Computed values

When the As vacancy at the As core of the 90° Shockley partial in GaAs in F-43m (Burgers vector 1/6⟨112⟩, line along ⟨110⟩, glide plane (111), core structure: glide set, with the double-period reconstruction, one defect per 16.0 Å of line) is calculated with HSE06 on r²SCAN geometries (remark: not checked against measurements; a neighbour fills the vacancy at the core or in the bulk), the most stable charge state at the dislocation core with the Fermi level at mid-gap is -1 e, the lowest-formation-energy charge state in the bulk crystal, E_F at midgap is 1 e, the (+3/+1) transition level above the bulk valence band maximum for the defect in bulk material is 0.08 eV, the (+1/-1) transition level above the bulk valence band maximum for the defect in bulk material is 0.80 eV and the (-1/-3) transition level above the bulk valence band maximum for the defect in bulk material is 1.13 eV.
When the reaction O-H* + MoO2Cl2 → O-MoO2Cl* + HCl at a full inhibitor layer of butanethiol (bound by BuSH + OH* → C4H9S* + H2O; 3.1 per nm²) on amorphous Ta2O5 film surface with an areal OH density of 4.7/nm² (1.27 nm² cell, gas at 10 Pa) is calculated with transition-state theory on HSE06-D3(BJ)//r²SCAN+rVV10 (remark: not checked against measurements; one patch of a glass that a learned potential made; the slab has a lower form; with estimated vibrations), the log10 of the first-order rate constant for reaction of the adsorbed species, in s⁻¹, at 400 °C is 5.4.
We ran ωB97X-D3(BJ) on CuCl + N2O → CuOCl + N2 (O transfer, gas phase) and found that its new Cu–O bond length in the first product is 1.70 Å, its BO_Mayer(Cu–O) of the new bond in product 1 is 1.28 and its charge on Cu in the first product from Hirshfeld population analysis is 0.53 e.
We ran r2SCAN meta-GGA on NaSn2As2 in R-3m (r2SCAN structure) (remark: without dispersion, so weakly bound layers or chains may lie too far apart) and found that its ballistic conductance per unit area across the (0001) plane is 0.157 ×10¹⁵ S/m², its ballistic conductance per unit area across the (10-10) plane is 0.236 ×10¹⁵ S/m², its ballistic conductance per unit area across the (11-20) plane is 0.240 ×10¹⁵ S/m² and its ballistic conductance per unit area across the (10-11) plane is 0.233 ×10¹⁵ S/m².
When one Sb atom on free-standing monolayer 1H-MoS2 with a vacancy of one Mo and three of its S neighbours (cut from the upper face) (at the transition state for passing through) is calculated with r²SCAN+rVV10, the z (mid-plane of the sheet = 0) is -1.21 Å, the Sb Bader charge is 0.73 e, the Hirshfeld spin moment of Sb is 0.06 μ_B, the total magnetic moment is 1 μ_B, the d_min(Sb–S) is 2.46 Å and the d_min(Sb–Mo) is 2.63 Å.
We ran rev-vdW-DF2 on acetic acid adsorbed on bare Ir(111) (coverage 0.98 per nm², intact) and found that its shortest O(adsorbate)-Ir(surface) bond length is 2.16 Å.
We ran RPBE + transition-state theory with r²SCAN vibrations on the Ni adatom on Al-terminated D513 Ni2Al3(10-10) (ideal cut, lowest-energy termination) (remark: the same calculation in r2SCAN missed its lab check on pure metals' adatoms; a lower form of the defect may exist) and found that its log10 of the [010]-direction defect diffusion coefficient in cm²/s at 300 °C is -9.2, its log10(δD_s / cm³ s⁻¹) at 100 °C along [010], stoichiometric crystal is -32.6, its log10(δD_s / cm³ s⁻¹) at 300 °C along [010], stoichiometric crystal is -24.3 and its log10(δD_s / cm³ s⁻¹) at 400 °C along [010], stoichiometric crystal is -22.0.
We ran HSE06-D3(BJ)//r²SCAN+rVV10 on the reaction Hf(CO)* + 4 F* → Hf vacancy + HfF4(CO)(g) at a top Hf atom (originally bonded to 5 F and 1 O) on amorphous HfO2 with 6.7 F per nm² (1.19 nm² cell) (remark: not checked against measurements; a state may be metastable; one patch of a glass that a learned potential made; the surface is metastable, as it has a lower form) and found that its energy required for desorption of the etch product is 4.01 eV.
We ran rev-vdW-DF2 on one Pd atom replacing one Si atom 0.5 Å under the Si-terminated (112) face of MoSi2 in its tetragonal form (remark: this method missed its lab check on pure metals) and found that its Pd_Si defect formation energy with chemical potentials from solid Pd and solid Si is -0.11 eV and its E_seg (vs. equivalent site 4.4 Å deep, negative when this site is preferred) is -2.28 eV.
When H_i at the Si3N4/Al0.25Ga0.75N interface for both polarities of Al0.25Ga0.75N (5.8 Å into the Al0.25Ga0.75N from interface 2, the N face, (000-1), of Al0.25Ga0.75N against Si3N4, bonded to 1 N at charge +1, bonded to 3 Al at charge -1, Fermi level at the VBM of Al0.25Ga0.75N, against H2 molecules) is calculated with r2SCAN meta-GGA (remark: one site in one model; not checked against measurements), the formation energy, charge state +1 is -1.10 eV.
We ran DD-PBE0 on one extra H2O molecule (intact or dissociated into two OH groups) in amorphous In-Ga-Zn-O (In:Ga:Zn = 1:4:1) (at a site beside a void where it rests at charge 0 as a whole molecule, with O bonded to In at 2.31 Å) (remark: a learned potential made the glass; not checked against measurements, and a related check on crystals missed; one site in one model) and found that its energy difference ΔE (two hydroxyls minus intact molecule) is 0.09 eV.
When near-interface trivalent silicon (two Si back bonds, one O back bond), HfO2 on Si(001) (0.4 Å into the Si from interface 1, the upper (001) face of Si against HfO2, total charge 0, reaction: Si• + HF → Si-F + H) is calculated with r²SCAN+rVV10 (remark: one path at one site in one model; the released atom ends up bonded, not free; an end point may not be fully relaxed; more than one step, with one saddle converged; the reactants have a lower arrangement; not checked against measurements), the forward energy barrier is 0.23 eV.
When the reaction HBr(g) → HBr(surface, split or whole) on initially clean Si(100)-p(2×2) with buckled dimers after adsorption of 3.4 HBr molecules per nm² (1.18 nm² cell) is calculated with RPBE//r²SCAN+rVV10 (remark: r2SCAN+rVV10 missed its lab check on metals), the mean reaction energy between zero coverage and this coverage is -2.44 eV and the mean ΔE_rxn from 1.7 nm⁻² up to this coverage is -2.48 eV.
When perovskite SrTiO3 with 1 Mg and 1 W both substituting for Ti per 4 formula units (lowest arrangement found, stress-free, space group P-1, pseudocubic axes a ≤ b ≤ c, single domain at 0 K and fixed strain) is calculated with r²SCAN+rVV10 with PBEsol's Born charges and ε∞ (remark: this method missed its lab check; functionals disagree over twofold along one direction; its symmetry isn't settled; omits the quantum motion that keeps real SrTiO3 non-polar), the orientationally averaged static dielectric constant is 157, the static k-value in the a direction is 170, the static dielectric constant along b is 171 and the static dielectric tensor component ε_cc is 129.
We ran HSE06 on r²SCAN geometries on an extra Sn atom in amorphous Al2O3 (charge +3, Fermi level at mid-gap, mean over cells' lowest sites) (remark: not checked against measurements; a learned potential made the glass) and found that its incorporation energy relative to an isolated Sn atom is -0.70 eV.
When a surface O atom (bonded to H, Ga and In; 0.1 Å below the adsorbate-free surface's top heavy atom) beside reacted HF (split into F (on In and Zn) and H (on O)) on pristine surface of amorphous InGaZnO4 (coverage 0.86 per nm²) is calculated with HSE06 ΔSCF on r²SCAN+rVV10 geometries (remark: its lab check passed, but had no case like this; one small patch, and a learned potential made the glass; other products may be lower), the binding energy E_b of the oxygen 1s level with respect to the vacuum level of the surface without adsorbates (calibrated to one measured line) is 538.83 eV and the ΔBE(O 1s) vs. the substrate peak is 2.78 eV.
We ran ωB97X-D3(BJ) on gaseous PtCl(CO)2⁻ (singlet, anion of: dicarbonylchloroplatinum) and found that its Pt–Cl distance is 2.459 Å, its central atom–ligand distance d(Pt–C) is 1.873 Å, its angle C-Pt-C is 127 deg, its smallest angle between Pt–C and Pt–Cl bonds at the same Pt atom is 116 deg and its maximum C–Pt–Cl valence angle is 117 deg.
When KNa2 in P63/mmc (r2SCAN structure) is calculated with GGA-PBEsol (remark: a lower, magnetic state may exist), the average Fermi velocity is 7.14 ×10⁵ m/s.
When a surface N atom (bonded to 3 H and Si; donating an H bond to N; 0.9 Å below the adsorbate-free surface's top heavy atom) beside reacted MeSO3H (split into CH3O3S (on Si) and H (on N)) on a-Si3N4 with 4.3 NH2 sites and 4.3 NH sites per nm² of surface (coverage 0.86 per nm²) is calculated with PBEsol ΔSCF on r²SCAN+rVV10 geometries (remark: its lab check passed, but had no case like this; one small patch, and a learned potential made the glass; the surface is metastable, as it has a lower form; other products may be lower), the binding energy E_b of the nitrogen 1s level with respect to the vacuum level of the surface without adsorbates (calibrated to one measured line) is 405.39 eV and the ΔBE(N 1s) vs. the substrate peak is 4.23 eV.
We ran r2SCAN meta-GGA on near-interfacial V_O defect containing 2 added H atoms, a-Al2O3 on a-InGaZnO4 (1.6 Å into the amorphous InGaZnO4 from interface 2) (remark: one site in one model; includes a wider rearrangement of the stack; a lower structure may be missing; the passivant doesn't stay bonded at the defect; a nearby site is lower; a lower state of another sort isn't counted; an unsure charge correction; not checked against measurements) and found that its E_B (bound if positive) relative to 2 separate interstitial H atoms at 4.7 Å in a-InGaZnO4, for E_F = E_VBM(a-InGaZnO4) is -1.61 eV, its binding energy of 2 H atoms relative to separate interstitials 4.7 Å into amorphous InGaZnO4 (positive if bound), Fermi level in the middle of the amorphous InGaZnO4 band gap is -1.61 eV and its binding energy (positive if bound) relative to 2 separate atoms of interstitial H 4.7 Å into the amorphous InGaZnO4, Fermi level at the CBM of amorphous InGaZnO4 is -1.61 eV.
We ran RPBE on r²SCAN+rVV10 geometries on the Mo/o-Hf0.5Zr0.5O2/Mo stack in short circuit ((001)-oriented Pca2_1 film, (110)-oriented metal) (8 cation planes thick, ordered alloy, bcc Mo strained to fit the film, abrupt single-domain model, polarization counted from cubic fluorite) (remark: the same calculation in HSE06 missed its lab check) and found that its electron SBH at the interface on the tail side of the polarization vector is 1.45 eV, its electron Schottky barrier height with polarization pointing toward the interface is 1.24 eV, its Φ_p (P pointing away from the interface) is 2.71 eV and its hole barrier Φ_h at the interface with positive bound polarization charge is 2.91 eV.
We ran r²SCAN+rVV10 on Nb/N co-substituted polar orthorhombic ZrO2, Nb at 3.12% of the cation sublattice and N at 1.56% of the anion sublattice (stress-free, one quasi-random Zr31NbO63N cell, single domain, axis 1 the long one and 3 along the polarization as counted from fluorite) (remark: not checked against measurements) and found that its C44 is 87 GPa, its C55 is 89 GPa and its C66 is 125 GPa.
When the decomposition of Al(CH3)* to Al* + CH3* over Ru(10-15) is calculated with rev-vdW-DF2 (remark: this method missed its lab check), the activation barrier relative to the adsorbed reactant is 0.13 eV.
When the F–Zr pair (neutral atoms, isolated) (lowest electronic state found, the interaction energy over the bare nuclei's repulsion) is calculated with scalar-relativistic r²SCAN (remark: not checked against measurements; r2SCAN's free Zr atom has a configuration that isn't the lowest in CCSD(T)), the screening function of the repulsive pair potential at 0.8 Å is 0.0209, the screening function of the repulsive pair potential at 0.9 Å is 0.0136, the screening function of the repulsive pair potential at 1 Å is 0.00880, the screening function of the repulsive pair potential at 1.1 Å is 0.00553, the screening function of the repulsive pair potential at 1.2 Å is 0.00318 and the screening function of the repulsive pair potential at 1.3 Å is 0.00142.